Compound, Symmetry, System, Theory, Softest optical mode frequency at q = 0 (negative if unstable) [cm-1]
GaAlS2, I4/mcm, -, MACE-MPA-0 (machine-learned potential), -94.25
perfluoropentacene, C2/m, P = 8 GPa, rVV10, 29.10
Nb4VC4, I4/m, -, MACE-MPA-0 (machine-learned potential), 109.4
PdCuSn6, R-3, -, MACE-MPA-0 (machine-learned potential), 35.29
InGaF6, R-3, -, SevenNet-l3i5 (machine-learned potential), 110.3
Co8PtIr, P3m1, -, SevenNet-0 (machine-learned potential), 30.32
SrScIr2Ga2, P-3m1, -, HSEsol, 89.25
Tl2BiO5, C2/c, -, MACE-MPA-0 (machine-learned potential), 43.36
Sn4Pb, P-3m1, -, MACE-MPA-0 (machine-learned potential), 16.28
tetragonal calcium titanium oxide perovskite, -, +1.5% uniaxial strain parallel to [110], MACE-MPA-0 (machine-learned potential), -155.9
MgHfPtZn, P42/mmc, -, PET-OMAD-S (machine-learned potential), 48.61
CdSc2CSn, P4/mmm, -, MACE-MPA-0 (machine-learned potential), -43.92
AgAuCl4, C2/m, -, PET-MAD-S 1.6+D3(BJ) (machine-learned potential), -28.68
Y4Si5Ge3, C2, -, SevenNet-l3i5 (machine-learned potential), 32.57
TaTi2, Fd-3m, -, MACE-MPA-0 (machine-learned potential), -78.85
Au2CuSn, Fm-3m, -, SevenNet-0 (machine-learned potential), 54.38
Ba4Al, I4/m, -, PBEsol, 48.80
V5C3P2, R-3m, -, PET-OMAD-S (machine-learned potential), 136.3
K4Co7O16, P21, -, PBEsol, 36.23
ZrNi2Zn3, P6/mmm, -, PET-OMat-S (machine-learned potential), 43.58
C12H16Cl4N2O6Pt, P-1, P = 2 GPa, HSE06+D3(BJ), 51.27
Cu3GeO4, I-42m, -, SevenNet-0 (machine-learned potential), -30.55
Sc4Po3Te, Pm-3m, -, PET-MAD-S 1.6 (machine-learned potential), -71.96
C10Cl4N4S4, P21/c, -, r²SCAN+D3(BJ), 26.48